wurtzite AlN co-doped with Ga (4.17% of cation sites) and Gd (4.17% of cation sites) (zero external stress, single Al44Ga2Gd2N48 SQS cell, concerted ferroelectric switching via layered hexagonal geometry) was studied in DFT-r2SCAN (remark: the same calculation in r2SCAN+rVV10 missed its lab check; real films switch at far lower fields), where its intrinsic coercive field from the maximum slope of the switching path, forward equals 32.8 MV/cm and its intrinsic coercive field from the maximum slope of the switching path, backward equals 33.0 MV/cm. Within HSE06 + one-dimensional multiphonon theory, the N_{i} defect in wurtzite aluminium nitride (net magnetization 1 μB (q = -2), 0 μB (q = -3)) (remark: one charge is never the lowest (negative U); such values missed their lab check badly, and real capture can be far faster) is found to have a direct non-radiative multiphonon capture cross-section for electrons at room temperature, defect initially in charge state -2 of 1.7e-20 cm², a direct non-radiative multiphonon capture cross-section for electrons at 150 K, defect initially in charge state -2 of 1.1e-21 cm², a direct non-radiative multiphonon capture cross-section for electrons at 450 K, defect initially in charge state -2 of 5.5e-20 cm², a direct multiphonon electron capture coefficient at room temperature for the defect in charge state -2 of 3.5e-13 cm³/s and an activation energy of the electron capture cross-section near 300 K, charge state -2 of 0.08 eV. Within PBEsol ΔSCF on HSE06 geometries, an O atom (bonded to 1 Zn at 1.98 Å and 2 Hf at 2.02 to 2.04 Å; 2.2 Å from the defect's centre; 1.5 Å into the amorphous HfO2 from the interface) at an O vacancy with added NH (charge +2; 0.4 Å into the amorphous In3GaZn2O8 from the interface) in a stack of amorphous HfO2 on amorphous In3GaZn2O8 (remark: atoms' shifts narrowly missed their lab check; one small model of the interface; includes a wider rearrangement of the stack; the passivant doesn't stay bonded at the defect; a lower structure may be missing) is found to have a ΔBE(O 1s) vs. the interior mean of defect-free amorphous HfO2 of -0.18 eV, an initial-state contribution to the O 1s core-level shift relative to the mean line position inside defect-free amorphous HfO2 of -0.16 eV and a final-state contribution to the O 1s core-level shift relative to the mean line inside defect-free amorphous HfO2 of -0.02 eV. GaAs:Hg (F-43m, [Hg] = 1.4×10²¹ cm⁻³, 6.25% of the Ga sublattice) (regularly spaced neutral dopants, constrained to the pristine r2SCAN cell, no SO coupling) was studied in LAK on r²SCAN geometries (remark: not checked against measurements), where its fraction of spectral weight remaining in the unfolded band at the Fermi surface (FS) equals 66 %, its Hg character of the band at the Fermi surface equals 9.2 % and its Fermi-surface band character from the original atom on the dopant site, before substitution equals 1.8 %. A nearest-neighbor V_{N}–Hf_{Si} pair in beta-trisilicon tetranitride (charge -2, spin 1/2, on the N site with 3 Si at a mean 1.74 Å, about Cs symmetry, nucleus: Si with 4 N at 1.71 to 1.75 Å, 5.2 Å from the atom with the most spin, mean of 2 alike) was studied in r²SCAN on HSE06 geometries, where its integrated spin magnetization in the atom's Voronoi volume equals 0.003 electrons. A Hf atom (bonded to 6 O at 2.14 to 2.48 Å and 1 Hf at 3.08 Å; 2.1 Å from the defect's centre; 3.1 Å into the monoclinic HfO2(010) from the electrode's outer plane) at an O vacancy (4.4 Å into the monoclinic HfO2(010) from the electrode's outer plane) in a stack of (010)-oriented monoclinic HfO2 between two (001)-oriented TiN electrodes was studied in r²SCAN ΔSCF (remark: atoms' shifts narrowly missed their lab check; one small model of the interface; the stack has a lower, rebuilt form; without the defect, a final state screened by an electron from the metal, up to 1 eV under the poorly screened one; the frozen core made Hf's shifts 21% too large in test molecules), where its Hf 4f BE shift vs. the same atom without the defect equals -0.55 eV. An N atom (in C2H7GaNO; bonded to 2 C and Ga, and to Zn of the surface) of the adsorbed product of the step O-Ga(NMe2)2* + H2O → O-Ga(NMe2)(OH)* + HNMe2 (earlier: Ga(NMe2)3 monomer binds at O-H and loses NMe2 as HNMe2) on hydroxylated wurtzite ZnO(0001) (5.6 bridging OH/nm²) (θ = 0.92 nm⁻²) was studied in HSE06 ΔSCF on r²SCAN+rVV10 geometries (remark: not checked against measurements; the slab has an unscreened polarization field; the product may have lower forms), where its core-level N 1s binding-energy shift (relative to N bonded to 2 C and Ga in gaseous Ga(NMe2)3) equals -1.80 eV. Br on Te's site in zinc-blende CdTe (F-43m) (with the pure elements as reservoirs) was studied in rev-vdW-DF2 with HSE06 band edges (remark: not checked against measurements), where its formation energy with the Fermi level at midgap equals -0.34 eV and its most stable charge state with the Fermi level at midgap equals 1 e. A nearest-neighbor Te_{Si}–S_{Si} pair in c-elemental silicon (net magnetization 0 μB (q = +2), 1 μB (q = +1)) was studied in DFT-r2SCAN (remark: depends on the cell's size; this method missed its lab check), where its ε(2+/+) − Ev equals 0.46 eV and its Ec − ε(2+/+) equals 0.31 eV. TaCp(CO)4 adsorbed on N-terminated ε-TaN(10-11) was studied in optB88-vdW//rev-vdW-DF2 (remark: the same calculation in rev-vdW-DF2 missed its lab check), where its surface binding energy of the adsorbate, Eb (negative if bound) equals -3.90 eV and its formation energy (reference phases: Ta(s), CH4(g), H2O(g), H2(g)) equals 8.60 eV. An O atom (of a hydroxyl; neighbours Ga at 1.93 Å (which has 5 O), Zn at 2.18 Å (5 O), Zn at 2.24 Å (5 O); H at 0.971 Å; 0.97 Å from the defect) at interstitial H (charge +1; as a hydroxyl; nearest metals Ga at 2.3 Å, Zn at 2.6 Å, Zn at 2.6 Å, Ga at 3.0 Å and Zn at 3.3 Å) in amorphous oxide of Ga and Zn in the atomic ratio 2:1 was studied in r²SCAN ΔSCF (remark: a learned potential made the glass; without the cell's charged background, about 0.2 eV higher per unit of positive charge), where its ΔEB(O 1s) with respect to the pristine-film O average equals 1.64 eV. Within CCSD(T) with measured sublimation enthalpies, the reaction Cu(P(CH3)3)Cp(g) + 1/2 CH3CH(CH3)OH(g) → Cu(s) + CpH(g) + P(CH3)3(g) + 1/2 CH3C(CH3)O(g) is found to have an enthalpy change of the reaction at 298 K of 0.57 eV. Interstitial Be in alpha-quartz GeO2 (P3121) (in the lowest form on its migration path) was studied in DFT-HSE06 (remark: not checked against measurements), where its lowest principal value of the force dipole tensor at defect charge q = +2, Fermi level at the top of the valence band (positive when it dilates the crystal) equals -3.8 eV, its second-largest principal value of the elastic dipole tensor Pij at q = +2 with the Fermi level at the valence band edge (positive sign for expansion) equals 0.2 eV and its highest elastic dipole principal value for the defect with charge +2, Fermi level at the top of the valence band (expansion positive) equals 1.3 eV. An O atom (bonded to 2 In and 1 Ga; 3.11 Å from the defect) at an O vacancy with one H 2.3 Å away (charge +1; as H on metal; the missing O was bonded to 1 In, 1 Ga and 2 Zn; the metals nearest to the vacant site are Ga at 2.0 Å, Zn at 2.2 Å, Zn at 2.4 Å, In at 3.0 Å and Ga at 3.1 Å) in glassy InGaZnO4 was studied in DFT-r2SCAN (remark: not checked against measurements; a learned potential made the glass; without the cell's charged background, about 0.2 eV higher per unit of positive charge; with the core hole its sign may differ), where its initial-state chemical shift of the O 1s binding energy from its mean in the defect-free film equals -0.25 eV and its initial-state O 1s core-level binding energy shift relative to the same atom in the defect-free structure equals 0.01 eV. An O atom (bonded to 2 Ga and 1 Zn; 2.86 Å from the defect) at an O vacancy with one H 3.2 Å away (charge -1; as H on metal; the missing O was bonded to 1 In, 1 Ga and 2 Zn; the metals nearest to the vacant site are Ga at 1.5 Å, In at 1.9 Å, Zn at 2.2 Å, In at 3.0 Å and In at 3.6 Å) in a-InGaZnO (In:Ga:Zn = 2:1:2) was studied in HSE06 on r²SCAN geometries (remark: such values missed their lab check; a learned potential made the glass; metals trap two of the electrons, and in HSE06 such forms are almost never as stable as charge +1), where its ¹⁷O quadrupole coupling C_Q (eQV_zz/h) equals 5.53 MHz. Within CCSD(T)//ωB97X-D3(BJ), the reaction CHF2CF2CHF2(g) + e⁻ → CHF2CF2CHF(g) + F⁻(g) (parent molecule: 1,1,2,2,3,3-hexafluoropropane) (remark: not checked against measurements) is found to have a thermodynamic energy threshold E_thr at 0 K of 1.67 eV.